reaction Rh(hfac)(CO)2* + O* → Rh(CO)2* + CF3C(O)2CHC(CF3)O* on Rh(211) precovered with 5.6 O per nm², 1.78 nm² cell, hfac: hexafluoroacetylacetonate | rev-vdW-DF2 (remark: the barrier may be too low, as DFT didn't follow the whole path; DFT didn't follow the whole path) | stretched Rh-O bond length in the TS geometry (bond breaking): 2.16 angstrom | C-O bond length in the transition state (forming bond): 2.07 angstrom | magnitude of the imaginary frequency at the transition state in the rigid-slab approximation: 194 1/cm | net charge on the adsorbate at the saddle point (Bader partitioning): -1.28 e | zero-point energy correction to the forward activation energy: -0.05 eV